First-principles data

LaTaN2O (Fmmm), +1% biaxial strain in the (100) plane by PET-OMAD-S (machine-learned potential) → total energy per atom referenced to zero strain 3.600 meV/atom, average in-plane stress (σxx + σyy)/2 (tensile > 0) 4.321 GPa